[HSE06 hybrid DFT] Y2RuNi3Si4 (yttrium ruthenium nickel silicide) (space group P-4m2, #115), substitutional Ag impurity at the Ni site (4-fold site), site fraction 1/12: substitutional energy = 1.64 eV
[r2SCAN+rVV10] Ca3MnN3 (calcium manganese nitride) (space group Cmcm, #63), substitutional C impurity at the N site (5-fold site), site fraction 1/12: substitutional energy = 2.35 eV
[rev-vdW-DF2] 2H-niobium diselenide, substitutional As impurity at the Se site, site fraction 1/16 (remark: doubtful: it includes the strain energy of another functional's geometry): substitutional energy = 1.59 eV
[r2SCAN meta-GGA] Nb2WAlC2 (niobium tungsten aluminum carbide) (space group P63mc, #186), substitutional In impurity at the Al site, site fraction 1/8: substitutional energy = 0.59 eV
[r2SCAN meta-GGA] Y-Nb-Ru compound Y3NbRu4 (space group P4/mmm, #123), substitutional Ir impurity at the Ru site (8-fold site), site fraction 1/16: substitutional energy = -1.24 eV
[GGA-PBEsol] Ba2YbNbO6 (space group Fm-3m), N substituting for O, 1 in 18: substitutional energy = 5.45 eV
[r2SCAN meta-GGA] A15 V3Au, substitutional Sc impurity at the vanadium site, site fraction 1/24: substitutional energy = -0.12 eV
[GGA-PBEsol] Ca-Pt-Zn compound Ca3PtZn8 (space group R-3m, #166), substitutional Ag impurity at the Zn site (6-fold site), site fraction 1/32: substitutional energy = 0.02 eV
[PET-OMat-S (machine-learned potential)] V-Mo-Cr compound V4MoCr3 (space group Pmmm, #47), substitutional Co impurity at the Cr site (14-fold site), site fraction 1/12: substitutional energy = -0.44 eV
[HSE06 hybrid DFT] rock-salt hafnium mononitride, substitutional Au impurity at the Hf site, site fraction 1/27: substitutional energy = 5.95 eV
[HSE06 hybrid DFT] Ti3ZnAl2 (space group P4/mmm), Pb substituting for Al, 1 in 18: substitutional energy = 1.05 eV
[r2SCAN+rVV10] Li4CuBr5 (lithium copper bromide) (space group R3m, #160), substitutional Te impurity at the Br site (site 3 of 5), site fraction 1/15: substitutional energy = 1.56 eV
[SevenNet-0 (machine-learned potential)] Cu2CdSnSTe3 (space group Cm), Bi substituting for Te (site 2 of 2), 1 in 12: substitutional energy = 0.91 eV
[DFT-LDA] Ti-Sn compound Ti2Sn (space group P63/mmc, #194), substitutional Bi impurity at the Sn site, site fraction 1/12 (remark: doubtful: it includes the strain energy of another functional's geometry): substitutional energy = 0.90 eV
[GGA-PBEsol] Hf4Zr3N8 (hafnium zirconium nitride) (space group C2/m, #12), substitutional W impurity at the Zr site (site 2 of 2), site fraction 1/6: substitutional energy = 3.58 eV
[MACE-MPA-0 (machine-learned potential)] Ru3CoRh2Al6 (space group Cmmm), Pt substituting for Co, 1 in 4: substitutional energy = -1.29 eV
[GGA-PBEsol] Hf-Fe-Pt compound Hf2Fe3Pt (space group P63/mmc, #194), substitutional Au impurity at the Fe site, site fraction 1/18 (remark: doubtful): substitutional energy = 0.64 eV
[r2SCAN meta-GGA] CdAs2 (space group I4122), Au substituting for Cd, 1 in 8: substitutional energy = 1.14 eV
[r2SCAN meta-GGA] β-copper(II) orthovanadate, substitutional W impurity at the vanadium site, site fraction 1/4 (remark: not the ground state; doubtful): substitutional energy = 0.78 eV
[r2SCAN+SOC] BaMgZn2Al2 (space group P-3m1), In substituting for Zn, 1 in 8 (remark: doubtful: it includes the strain energy of another functional's geometry): substitutional energy = 0.01 eV
[rev-vdW-DF2] Ba2CuO3 (space group Immm), Nb substituting for Cu, 1 in 5 (remark: doubtful: it includes the strain energy of another functional's geometry): substitutional energy = -3.23 eV
[PET-OMat-S (machine-learned potential)] gamma′-TaCo3, substitutional Pt impurity at the Ta site, site fraction 1/8: substitutional energy = 1.91 eV
[GGA-PBEsol] In3Ga2AlAs6 (space group P1), Si substituting for As (site 1 of 3), 1 in 18: substitutional energy = 1.33 eV
[r2SCAN meta-GGA] LaNi2O4 (lanthanum nickel oxide) (space group C2/c, #15), substitutional K impurity at the La site, site fraction 1/4 (remark: doubtful): substitutional energy = 6.41 eV
[r2SCAN+D3(BJ)-ATM] Ti4MoC4N (space group R-3m, #166), substitutional O impurity at the N site, site fraction 1/4: substitutional energy = -1.75 eV
[PET-MAD-S 1.6 (machine-learned potential)] ScNi4As2 (scandium nickel arsenide) (space group P42/mnm, #136), substitutional Zr impurity at the Sc site, site fraction 1/4: substitutional energy = 0.25 eV
[r2SCAN+SOC] vanadium aluminum carbide MAX phase (space group P63/mmc, #194), substitutional Ag impurity at the Al site, site fraction 1/8: substitutional energy = 1.48 eV
[HSE06+D3(BJ)] Te4O9 (space group R-3, #148), substitutional As impurity at the Te site (6-fold site), site fraction 1/8 (remark: doubtful: it includes the strain energy of another functional's geometry): substitutional energy = 1.76 eV
[r2SCAN-L] ZrSn2S3Se3 (space group P3m1), As substituting for S (site 3 of 3), 1 in 12 (remark: doubtful: it includes the strain energy of another functional's geometry): substitutional energy = 1.86 eV
[r2SCAN meta-GGA] Mg-Zr-In compound MgZr2In (space group P4/mmm, #123), substitutional Zn impurity at the In site, site fraction 1/8: substitutional energy = 0.70 eV
[r2SCAN meta-GGA] Ba2CuN2 (space group I4/mmm), Sr substituting for Ba, 1 in 10: substitutional energy = -0.13 eV
[GGA-PBEsol] germanium(IV) nitride (space group I41/amd, #141), substitutional Ru impurity at the Ge site (6-fold site), site fraction 1/12: substitutional energy = 1.72 eV